First-principles data

When a (201)-oriented surface of monoclinic Cr4LiN5 (space group C2/m) is calculated with DFT-r2SCAN, the WF is 4.04 eV.

We ran DFT-r2SCAN on La2Ru2Ga3 (space group P-1) (remark: −0.88 eV on another face) and found that its r2SCAN adsorption energy of H relative to that of CH3 is -0.63 eV.

We ran r2SCAN+rVV10 on orthorhombic YAsS (space group Cmce) (elements: metals) and found that its lowest energy change on exchanging the positions of two dissimilar atoms is 5.07 eV.

We ran r2SCAN+rVV10 on CsNaLi6Si8O20 (space group P-1) and found that its E_f is -2.81 eV/atom.

We ran DFT-r2SCAN on Ta2WAu (space group P42/mmc) and found that its shear modulus G is 81 GPa and its elastic modulus is 218 GPa.

When monoclinic VAl3O6 (space group C2) (ion: H, by: interstitial, directions: 1) is calculated with a search for hops corrected in HSE06 (with a learned potential, which alone relaxed some or all structures), the HSE06 migration barrier of interstitial H along the lowest-energy path is 0.21 eV.

We ran DFT-r2SCAN on monoclinic PtNiW (space group P21/m) and found that its V/N is 13.8 Å³/atom.

We ran DFT-r2SCAN on LiCu3AlSbO6 (space group C2) and found that its E_f is -1.66 eV/atom.

When a (11-20)-oriented surface of hexagonal Mo5N6 (space group P63/mcm) (slab: large) is calculated with learned potential, on a structure that it relaxed and DFT didn't, the MLIP adsorption energy of H (MLIP-relaxed structure, no DFT relaxation) is -0.81 eV, the MLIP adsorption energy of N (MLIP-relaxed structure, no DFT relaxation) is -0.26 eV and the ΔΔE_ads(H − N) with both relaxation and energies from a machine-learning interatomic potential and no DFT relaxation is -0.54 eV.

When CuGaHfS3 (space group Cmcm) is calculated with r2SCAN+rVV10, the net magnetization is 0.00 μB/atom.

We ran DFT-r2SCAN on orthorhombic GaIn3O6 (space group Pnma) and found that its D_calc is 6.82 g/cm3, its energy above the lowest-energy combination of other phases is 37 meV per atom and its cohesion energy is 4.58 eV/atom.

When rhombohedral ZrHf2CaN4 (space group R-3m) is calculated with DFT-r2SCAN, the V/N is 12.4 Å³/atom.

We ran r2SCAN+rVV10 on orthorhombic HgYKTe3 (space group Cmcm) and found that its net magnetization is 0.00 μB/atom.

We ran DFT-r2SCAN on orthorhombic CoFeHfScSi2 (space group Pmn21) and found that its E_f is -0.70 eV/atom.

We ran r2SCAN+rVV10 on a neutral vacant Cd site in orthorhombic ZnCd2Te2Se (space group Cmc21) (Cd-rich) and found that its formation energy is 2.88 eV.

When Ba18Bi11O44(PO4) (space group P1) is calculated with DFT-r2SCAN, the K0 is 50 GPa.

When W4ReSi10 (space group I4/m) is calculated with DFT-r2SCAN, the K0 is 235 GPa.

When monoclinic IrAl3S6 (space group Cc) is calculated with r2SCAN+rVV10, the shear modulus G is 39 GPa and the elastic modulus is 96 GPa.

We ran DFT-PBEsol on hexagonal PbIr (space group P63/mmc) and found that its K0 is 147 GPa.

When NaTi2W7Si18N36 (space group P-6m2) is calculated with DFT-r2SCAN, the shear modulus G is 50 GPa and the elastic modulus is 126 GPa.

When MgAl28O42 (space group P3) is calculated with G₀W₀@r2SCAN, the computed direct bandgap Eg,dir (G0W0 with SOC) is 3.36 eV and the lowest direct bandgap relative to the fundamental bandgap (one-shot GW with spin-orbit interaction) is 0.02 eV.

As measured, Mg2SiO4 (forsterite, Pnma) has a band gap of 8.8 eV (298 K, approximate value). We ran DFT-r2SCAN on rhombohedral Mg2SiO4 (magnesium orthosilicate) (space group R-3) and found that its computed smallest valence-to-conduction band separation at the same k-point is 5.01 eV.

When monoclinic In5Te6 (space group C2/m) is calculated with r2SCAN+rVV10, the shear modulus G is 23 GPa and the elastic modulus is 59 GPa.

When the (111) surface of Sr(NO3)2 (space group Pa-3) is calculated with r2SCAN+rVV10, the valence band maximum below the vacuum level is 7.96 eV.

When hexagonal RbSrLaP2O8 (space group P64) is calculated with DFT-HSE06, the computed bandgap is 6.28 eV.

We ran DFT-r2SCAN on VSb (space group Cmcm) (elements: metals) (remark: another defect is cheaper) and found that its lowest energy change on exchanging the positions of two dissimilar atoms is 5.04 eV.

When triclinic NaOH·H2O (space group P-1) is calculated with r2SCAN+rVV10, the V/N is 8.3 Å³/atom.

We ran DFT-r2SCAN on a (100)-oriented surface of orthorhombic AlY2N3 (space group Pnma) and found that its surface formation energy is 1.49 J/m2.

We ran DFT-r2SCAN on Ba2LaIn4B4N4 (space group P-6m2) and found that its shear modulus G is 30 GPa and its elastic modulus is 78 GPa.

When orthorhombic GaZn2PN4 (space group Pmn21) is calculated with DFT-r2SCAN, the D_calc is 5.62 g/cm3 and the cohesion energy is 4.12 eV/atom.

When triclinic WMgCa5O6F6 (space group P1) is calculated with DFT-r2SCAN, the K0 is 95 GPa.

We ran r2SCAN+rVV10 on tetragonal Cu2TlSiSe4 (space group I-42m) and found that its D_calc is 6.15 g/cm3, its energy above the lowest-energy combination of other phases is 67 meV per atom, its cohesion energy is 3.62 eV/atom and its D(EF) is 0.31 per eV per atom.